Simulation summary

r²SCAN gives the (001) surface of SrCa2Te3 (Immm) (6.8 Å film) an electron affinity of 3.0 eV.

GGA-PBEsol predicts that Al8N2P4SbAs (Fmm2) has an energy of mixing from Al4NP2Sb and Al4NP2As in the Pmm2 structure of 4.992 meV/atom.

r²SCAN predicts that the (101) face of CrNb4Si3 (I4/mcm) (6.6 Å film) (remark: doubtful) has a magnetic moment of 0.2 μB/atom.

PET-OMat-S (machine-learned potential) gives the (001) surface of ScZnIn2 (Cmcm) (9.9 Å film) a surface energy of 0.6 J/m2.

GGA-PBEsol gives Sr4BaO5 (C2/m) a lowest optical phonon at the zone centre (negative if imaginary) of 77.17 cm⁻¹.

r²SCAN gives PtNi6Ge (P-6m2) a density of states within about 0.4 eV of the Fermi level of 1.083 states/eV per atom, a spin polarisation near the Fermi level of -53.86 % and a largest spin moment on one atom of 0.530 μB.

r²SCAN predicts that neutral V_O in BiScBa2O6 (R-3) (30-atom cell, from the pure elements) (remark: doubtful: it includes the strain energy of another functional's geometry) has a formation energy of 2.5 eV.

r²SCAN predicts that Ag_Pt (next to 4 Al and 8 Pt) in AlPt6Sc (P4/mmm) (1 in 24) has a density of states within about 0.4 eV of the Fermi level of 0.512 states/eV per atom.

HSE06 gives the (10-11) surface of RuIr4 (R-3m) (7.0 Å film) a calculated band gap of 0.0 eV.

LDA predicts that NaBaSrO6I (F-43m) has a bulk modulus of 102 GPa.

LDA gives Pb_Sn in SnCd3Se4 (I-42m) (1 in 4) (remark: doubtful: it includes the strain energy of another functional's geometry) a substitution energy of -0.3 eV.

HSE06 predicts that As_Se in yttrium fluoroselenide (YSeF) (P63/mmc) (1 in 8) has a calculated gap between filled and empty levels of 0.000 eV.